Computed values

(2×1) Si₀.₅Ge₀.₅(100) with one hydrogen atom chemisorbed on each atom of the surface dimers, etch step (*Ge)2(*SiH)Ge• + HCl(g) → (*Ge)2(*SiH)GeCl + H(g) (the dangling bond taking Cl from HCl), simulation box with 1.22 nm² in-plane area / r²SCAN+rVV10 (remark: one random arrangement of the alloy) / bond length d_Ge–Cl in the product for the bond formed in the reaction: 2.19 Å